crystal	space group	case	expt.	method	remark	result
HfAl2MgO6	P4/mmm	-	-	DFT-PBEsol	doubtful	hole mass (harmonic mean over directions) 1.789 m_e
ordered Sc0.4In0.2Al0.4N	I4/mmm	ε_[001] = +2%, uniaxial	-	DFT-PBEsol	doubtful	hole mass (harmonic mean over directions) 0.446 m_e
ordered Sn0.1Ge0.1Si0.8C	Pm	shear strain of +3.6% between the [001] and [010] directions	-	DFT-PBEsol	-	hole mass (harmonic mean over directions) 0.615 m_e; energy relative to the unstrained cell 5.999 meV/atom; shear stress 4.838 GPa
TaScBa2O6	P4/mmm	-	-	DFT-PBEsol	doubtful	hole mass (harmonic mean over directions) 1.634 m_e
InGa4AlN6	P3m1	-3% uniaxial strain along [0001]	-	revPBE	-	hole mass (harmonic mean over directions) 0.701 m_e
ScSb3Se2Te4	R3m	-	-	DFT (LDA)	doubtful: the gap is so narrow that the bands may be inverted	hole mass (harmonic mean over directions) 0.170 m_e
ZnCd2SeTe2	Imm2	-	-	DFT (LDA)	-	hole mass (harmonic mean over directions) 0.128 m_e; shear modulus (Hill average) 18.14 GPa; Young's modulus (Hill average) 48.80 GPa; Poisson's ratio (Hill average) 0.345; longitudinal speed of sound in a polycrystal 3.579 km/s
ordered Na0.25Li0.75H2N	C2	pressure: 1.5 GPa	-	DFT-PBE	doubtful	hole mass (harmonic mean over directions) 3.120 m_e
S	P3221	at 3 GPa	-	revPBE+D3	-	hole mass (harmonic mean over directions) 0.494 m_e
AlScLa2O6	P4/mcc	-	-	DFT-PBEsol	-	hole mass (harmonic mean over directions) 0.882 m_e; energy relative to the I4/m order 21.46 meV/atom
SnSi4Ge5	I-4	+1.6% uniaxial strain along [001], other dimensions held	-	DFT (LDA)	-	hole mass (harmonic mean over directions) 0.137 m_e; energy relative to the unstrained cell 2.333 meV/atom; uniaxial stress, positive in tension 2.139 GPa
ordered Hf0.25Zr0.5Ti0.25O2	I-42m	ε_[110] = +1%, uniaxial	-	DFT-r2SCAN	-	hole mass (harmonic mean over directions) 1.706 m_e; energy relative to the unstrained cell -0.124 meV/atom; uniaxial stress, positive in tension -0.273 GPa
TiSiO4	Cmmm	-	-	revPBE	-	hole mass (harmonic mean over directions) 1.847 m_e
Y2Lu5GaN8	P4/mmm	-	-	DFT-r2SCAN	-	hole mass (harmonic mean over directions) 0.306 m_e; shear modulus (Hill average) 136.7 GPa; Young's modulus (Hill average) 327.5 GPa; elastic constant C11 354.7 GPa; elastic constant C12 85.20 GPa
SnHfSe4	P-3m1	+1.6% biaxial strain parallel to (0001), zero out-of-plane strain	-	PBE+D3(BJ)	-	hole mass (harmonic mean over directions) 0.484 m_e; energy relative to the unstrained cell 5.182 meV/atom; mean in-plane stress, positive in tension 2.063 GPa
Sb2Te3	Pnma	-	Sb2Te3 (trigonal, R-3m): hole mass 0.34 m_e (density-of-states)	PBE+D3(BJ)	doubtful	hole mass (harmonic mean over directions) 1.345 m_e
SnCSi2O8	C2	-0.75% biaxial strain in the (001) plane	-	DFT-PBE	doubtful	hole mass (harmonic mean over directions) 3.567 m_e
Ta2AgLiO6	R3	-	-	DFT-PBEsol	doubtful	hole mass (harmonic mean over directions) 1.845 m_e
In3GaP4	P-43m	-3% biaxial strain in the (001) plane	-	DFT-PBEsol	-	hole mass (harmonic mean over directions) 0.162 m_e; energy relative to the unstrained cell 14.29 meV/atom; mean in-plane stress, positive in tension -3.255 GPa
Al5GaP6	Cm	(100) plane strained biaxially by +1%	-	DFT-PBEsol	-	hole mass (harmonic mean over directions) 0.338 m_e; energy relative to the unstrained cell 1.565 meV/atom; mean in-plane stress, positive in tension 1.241 GPa
Zr2Pb4Sb2O13	Imm2	pressure: 9 GPa	-	GLLB-SC	-	hole mass (harmonic mean over directions) 1.126 m_e
ordered MoS0.75Se0.75Te0.5	Pm	-	-	PBE+D3(BJ)	-	hole mass (harmonic mean over directions) 0.968 m_e
ordered In0.5Al1.5O3	R3	-	-	DFT (LDA)	-	hole mass (harmonic mean over directions) 2.224 m_e
Ruddlesden-Popper SnSr2O4	I4/mmm	(100) plane strained biaxially by +2%	-	r²SCAN+rVV10	-	hole mass (harmonic mean over directions) 1.394 m_e
vacancy-ordered double perovskite TiK2Cl6	-	-	-	MS2	doubtful	hole mass (harmonic mean over directions) 1.439 m_e
AlInCdO4	Imma	-	-	DFT (LDA)	doubtful	hole mass (harmonic mean over directions) 1.377 m_e
ordered W0.5Mo0.5S1.25Se0.75	Pm	ε_[100] = -2.4%, uniaxial	-	GFN1-xTB (tight binding)	doubtful	hole mass (harmonic mean over directions) 1.052 m_e
YSc2In2N5	Cm	-	-	DFT-PBE	-	hole mass (harmonic mean over directions) 0.512 m_e
ordered PbS0.5Se0.5	R3m	-	-	DFT (LDA)	-	hole mass (harmonic mean over directions) 0.508 m_e
MoS2	-	sheet, +0.5% uniaxial strain along a shortest lattice vector	-	non-SCC DFTB+LJ (tight binding)	-	hole mass (harmonic mean over directions) 0.683 m_e; energy relative to the unstrained cell 0.333 meV/atom; uniaxial stress, positive in tension 0.677 N/m
Zn4SnSiO8	I-4	on the lattice of Zn4GeSiO8	-	DFT-PBE	doubtful	hole mass (harmonic mean over directions) 4.003 m_e
ordered In0.5Al0.5N	P3m1	[0001] axis strained by +3%, remaining dimensions unchanged	-	DFT-PBEsol	-	hole mass (harmonic mean over directions) 0.300 m_e; energy relative to the unstrained cell 11.03 meV/atom; uniaxial stress, positive in tension 9.026 GPa